r²SCAN predicts that an In atom (bonded to 6 O; 3.51 Å from the defect) at an O vacancy (charge +2; the missing O was bonded to 1 In, 1 Ga and 2 Zn; nearest metals Zn at 2.2 Å, In at 2.5 Å, Ga at 2.7 Å, Zn at 3.0 Å and In at 3.5 Å) in melt-quenched amorphous InGaZnO4 (quench rate 3 K/ps) (remark: not checked against measurements; a learned potential made the glass; includes a lasting rearrangement of the glass; without the cell's charged background, about 0.2 eV higher per unit of positive charge; with the core hole its sign may differ) has an initial-state In 1s core-level binding energy shift relative to the In average in the defect-free film of -0.39 eV and an In 1s binding energy shift in the initial-state approximation, relative to the same atom without the defect of 0.00 eV.